Computed values

| compound | space group | system | method | surface energy γ [J m⁻²] |
|---|---|---|---|---|
| ordered Hf0.5Ti0.5N (110) surface | P4/mmm | film 4.4 angstroms in thickness | PBE | 1.37 |